DFT results

GGA-PBE gives orthorhombic CdSSeZn [Pmm2] ((010) in-plane biaxial strain of -1%) an a-axis length of 4.034 Å, a b of 4.159 Å, a length of lattice vector c of 5.827 Å, a volumetric mass density of 4.906 g cm⁻³, a nearest-neighbor distance averaged over all atoms of 2.453 Å and a minimum first-shell distance around Se of 2.482 Å. GGA-PBEsol gives cubic perovskite strontium zirconate a computed minimum direct band gap of 3.547 eV.